Computed values

Crystal  Space group  System  Method  Remark  Result
α-cristobalite SiO2(101) with a single-silanol surface concentration of 4.9 × 10¹⁴ cm⁻²  -  reaction Ge-O-H* + ZnEt2 → Ge-O-ZnEt* + C2H6 (next cycle's ligand exchange; following O-H* + GeCl4 → O-GeCl3* + HCl and then O-GeCl3* + H2O → O-GeCl2(OH)* + HCl and then O-GeCl2(OH)* + H2O → O-GeCl(OH)2* + HCl and then O-GeCl(OH)2* + H2O → O-Ge(OH)3* + HCl; the grafted Ge is bonded to one O of the surface), lateral cell size 1.63 nm²  r2SCAN+rVV10  other bonds change too  ZPE contribution to ΔE_rxn (separated products relative to separated reactants) 0.02 eV
reaction Zr(MeCp)* → Zr(cyclo[C(CH2)CHCHCHCH])* + H* on Al-terminated D023-ZrAl3(110)  -  -  rev-vdW-DF2  the barrier may be too low, as DFT didn't follow the whole path  length of the breaking C-H bond in the transition state 1.66 Å; ν‡ (magnitude of the imaginary frequency, fixed slab) 979 cm^-1; transition-state net Bader charge of the adsorbate 0.25 e; zero-point energy correction to the forward activation energy -0.15 eV
reaction Ni(EtCp)2* → Ni(EtCp)* + (EtCp)* on Ni/Si-terminated NiSi(111) precovered with 5.2 Cl per nm²  -  lateral cell area: 1.54 nm²  harmonic transition-state theory on rev-vdW-DF2  this method missed its lab check on clean surfaces' barriers; the layer rearranges into a higher form than its reference, and a lower one may exist; the search may have missed a lower arrangement of the layer; a lower path may have been missed; any barrier to entering the layer is left out; DFT didn't follow the whole path; the saddle is mainly another motion than the bond's breaking; may be too fast, as any rise to the separated fragments isn't counted  log10 of the reactive sticking coefficient at 300 °C, neglecting site blocking by the layer -6.3
surface-bound SiI3OCH3 on (210)-oriented HfSi (silicon termination, axial lengths b < c < a)  -  -  RPBE//rev-vdW-DF2  the same calculation in rev-vdW-DF2 missed its lab check on binding energies; an adsorbate has partly split; some starts fell apart, so it may be short-lived  ΔG_ads (harmonic approximation, 200 °C, 10 Pa) 0.10 eV; ΔG_ads (harmonic approximation, 300 °C, 10 Pa) 0.36 eV; ΔG_ads (harmonic approximation, 400 °C, 10 Pa) 0.62 eV
substitutional Cl on the Si site at the Si-terminated CoSi2(111)/Ta-terminated WC-type TaN(0001) coincidence interface  -  solute coverage 1 atom per 0.86 nm², 7:12 coincidence cell, 10.9° rotation, TaN strained -2.2% and -2.2%  r2SCAN meta-GGA  this method missed its lab check; an idealized interface, with no sites tried inside the TaN; the conductor would break within itself first  Rice-Wang embrittlement energy per solute atom, signed negative for embrittlers and positive for cohesion enhancers, solute ending up on the CoSi2 fracture surface -2.40 eV; W_sep(segregated) − W_sep(clean) per unit area, solute on the CoSi2 fracture surface -0.45 J m-2
β-Si3N4(0001) slab terminated by 6.0 NH2 and 6.0 NH per square nanometer of surface  -  C atom (in C5H4F3O2, which has no bond to the surface; bonded to O and 2 C; one of 2 alike) of reacted trifluoroacetylacetone (enol) (split into C5H4F3O2 (with no bond to the surface) and H (on N)), 0.67 nm⁻² coverage  r2SCAN ΔSCF on r2SCAN+rVV10 geometries  not checked against measurements; other products may be lower  core-level C 1s binding-energy shift (relative to C bonded to O and 2 C in gaseous Htfac, C-O 1.24 Å, C-C 1.41 to 1.54 Å) -2.83 eV; initial-state part of the C 1s shift (relative to C bonded to O and 2 C in gaseous Htfac, C-O 1.24 Å, C-C 1.41 to 1.54 Å) -1.81 eV; final-state (screening) part of the C 1s shift (relative to C bonded to O and 2 C in gaseous Htfac, C-O 1.24 Å, C-C 1.41 to 1.54 Å) -1.02 eV
the aqueous cleavage of the Si-H bond of SiH-H on an edge of a ten-atom cage cut from silicon and capped with H, as on a (100) face (a cluster model of silicon) by OH⁻ with N(CH3)4⁺  -  3 further explicit waters, etchant at 1 mol/L, its parts already together, associative path  ωB97M-V/SMD//B3LYP-D4  this method missed its lab check  electronic energy of the post-reaction complex with respect to the separated reactants -110.8 kJ mol⁻¹
substitutional carbon (C_Hf) near the interface in an amorphous HfO2-on-InGaZn4O7 stack, both layers amorphous  -  1.2 Å into the amorphous HfO2 from interface 1, at a site bonded to 5 O, Fermi level at the VBM of amorphous InGaZn4O7, against graphite and hcp Hf  HSE06 hybrid DFT  one site in one model; a hybrid's energy for a metal is a doubtful reference; not checked against measurements  formation energy for a defect charge of 0 6.68 eV
rearranged form of bare C54-TiSi2(001), after adsorbing 23.0 F per nm²  -  reaction F(g) → F(surface), A = 1.57 nm² per surface cell  RPBE//r2SCAN+rVV10  not checked against measurements; a rebuilt layer, which a real surface needn't reach; r2SCAN+rVV10's magnetism here may be an artefact  average reaction energy from zero to this coverage -4.69 eV
Ti3AlC(001)/monoclinic HfO2(001)/Ti3AlC(001)  -  added Cl atom (bonded to 1 Ti at 2.43 Å and 3 Hf at 2.43 to 2.95 Å; 2.2 Å into the monoclinic HfO2(001) from the electrode's outer plane) at Cl on O's site (2.2 Å into the monoclinic HfO2(001) from the electrode's outer plane) in a stack  r2SCAN meta-GGA  one small model of the interface; the stack's own moments are left out  Cl Bader charge (ground state) -0.95 e; screening charge (electrons gained) on the core-hole atom in bands within roughly 1 eV of E_F 0.02
Pt(111)/w-Al0.67Sc0.33N(0001)/Pt(111) capacitor in short circuit  -  8 cation monolayers, zigzag cation ordering, fcc Pt electrodes strained to the film's in-plane lattice, abrupt single-domain, electrode metal of the first plane at the top interface swapped for Mo, P pointing from the bottom interface toward the top one  PBEsol on r2SCAN+rVV10 geometries  not checked against measurements; an electrode reconstructed  top-interface electron Schottky barrier shift with respect to the unmodified interface -0.67 eV
hydroxyl-covered monoclinic ZrO2(-111) with a bridging OH density of 4.5 × 10¹⁴ cm⁻²  -  Hf atom (bonded to 4 O, and to 2 O of the surface) of intact adsorbed Hf(OMe)4, 0.75 nm⁻² coverage  r2SCAN+rVV10  a bond of the surface opens  shortest Hf–O bond length 1.94 Å; d_max(Hf–O) 2.14 Å; shortest Hf–O bond length to the surface 2.13 Å; maximum Hf–O bond distance to the substrate 2.20 Å; height along the surface normal, measured from the adsorbate-free slab's topmost heavy atom 1.1 Å
HfSiO4  I41/amd  Y on Hf's site next to a vacancy of O, charge 0, spin 1/2, about Cs symmetry, nucleus: O with 1 Si at 1.62 Å and 2 Hf at 2.22 to 2.24 Å, 1.62 Å from the atom with the most spin  HSE06 hybrid DFT  this charge is never the stable one  Fermi contact hyperfine coupling a_iso of ¹⁷O -57.2 MHz; ¹⁷O dipolar hyperfine coupling T (A∥ = a_iso + 2T) -14.1 MHz; ¹⁷O nuclear quadrupole coupling e²Qq/h 3.66 MHz; EFG asymmetry (V_xx − V_yy)/V_zz 0.84; net spin within the atom's Voronoi cell 0.088 electrons; N_s↑ − N_s↓ in the atom's PAW sphere 0.007 electrons
titanium monosilicide  Pnma  one excess Nb atom, Ti-site kick-out, with the displaced Ti kept in the cell  r2SCAN meta-GGA  -  Bader charge on Nb 0.91 e; μ(Nb) 0.01 Bohr magnetons; relaxation volume 25.6 Å^3; nearest Nb–Si separation 2.58 Å; nearest Nb–Ti separation 3.20 Å
individual Pb atom on a free-standing 1H-TaS2 monolayer in which O occupies one S site of the upper S plane  -  -  RPBE on rev-vdW-DF2 geometries  not checked against measurements  penetration barrier from above, relative to the landing site 5.15 eV; activation energy for passing through the sheet from below, starting from the landing site 5.20 eV
V_O near the a-HfO2/a-Al2O3 interface  -  distance to interface 1 = 5.0 Å, in a-Al2O3, Al coordination number 3  TASK  one site in one model; a metastable level in HSE06; includes a wider rearrangement of the stack; not converged with the cell's size; an unsure charge correction; the same calculation in HSE06 missed its lab check  Fermi level above the amorphous HfO2 VBM at which charge states +1 and 0 have equal formation energy 2.56 eV